## Ga4PdSc5 in P4/mmm, tetragonal, (110) surface, 9.4 Å thick film
DFT (r2SCAN) results
work function: 3.8 eV

## CuSn3O4, two-dimensional crystal
DFT (PBEsol) results
remark: doubtful
work function: 4.6 eV

## Zn2Ag5Ba in Immm, orthorhombic, (010) surface, 7.6 Å thick film
DFT (r2SCAN) results
work function: 3.5 eV

## GaAgLa6 in I4/mmm, tetragonal, (100) surface, 8.0 Å thick film
DFT (r2SCAN) results
work function: 2.9 eV

## Sn2Au3Sr in C2/m, monoclinic, (110) surface, 9.2 Å thick film
vdW-DF3-opt1 results
work function: 3.7 eV

## PtCuSb in Cmce, orthorhombic, (001) surface, 12.9 Å thick film
vdW-DF3-opt2 results
work function: 4.9 eV

## Ga2ZnTi5 in I4/mmm, tetragonal, (100) surface, 9.9 Å thick film
DFT (r2SCAN) results
work function: 4.0 eV

## AlGa4In in C2/m, monoclinic, (010) surface, 9.6 Å thick film
DFT (PBEsol) results
work function: 4.3 eV

## Sc2Se, (100) film, about 7 Å thick, with Ag for the outermost Sc
rev-vdW-DF2 results
work function: 4.3 eV

## CuSr2 in I4/mmm, tetragonal, (101) surface, 11.0 Å thick film
DFT (PBEsol) results
work function: 2.6 eV

## CuRh5 in C2/m, monoclinic, (110) surface, 10.2 Å thick film
vdW-DF3-opt2 results
work function: 5.0 eV

## ruthenium(III) iodide in P-31m, trigonal, two-dimensional crystal, 2 monolayers
MGGAC results
work function: 5.8 eV

## AuRuTa in I4mm, tetragonal, (110) surface, 4.7 Å thick film
DFT (PBEsol) results
work function: 4.9 eV

## Cr2Hf3N5 in I4/mmm, tetragonal, (001) surface, 10.9 Å thick film
DFT (PBEsol) results
work function: 2.4 eV

## NiCo3 in R-3m, rhombohedral, (11-20) surface, 6.1 Å thick film
DFT (PBEsol) results
work function: 4.6 eV

## Cu2NiCo4 in R3m, rhombohedral, (11-20) surface, 6.1 Å thick film
DFT (r2SCAN) results
work function: 4.4 eV

## CoMn3Si in P213, cubic, (001) surface, 6.0 Å thick film
DFT (PBEsol) results
remark: doubtful: the cells may be in different spin or electronic states, so their differences needn't come from the stated change
work function: 4.3 eV

## PdRh2La2 in Immm, orthorhombic, (100) surface, 6.9 Å thick film
vdW-DF2 results
work function: 3.6 eV

## NbGe in P213, cubic, (001) surface, 10.2 Å thick film
DFT (PBEsol) results
work function: 4.1 eV

## Rh5V4 in I4/mmm, tetragonal, (100) surface, 8.0 Å thick film
DFT (PBEsol) results
work function: 4.4 eV

## manganese aluminum in P4/mmm, tetragonal, (101) surface, 6.4 Å thick film
PBEsol+SOC results
work function: 4.7 eV

## Sc2Pt5Zn, (100) film, about 8 Å thick (on the ordered crystal's own axes), with Rh for the outermost Pt
hybrid DFT (HSE06) results
work function: 3.9 eV

## Ir2Fe in C2/m, monoclinic, (100) surface, 9.3 Å thick film
r2SCAN+rVV10 results
remark: not the ground state
work function: 5.1 eV

## Mo3Co3Al2 in R32, (10-10) surface, 8.0 Å film
hybrid DFT (HSE06) results
work function: 4.5 eV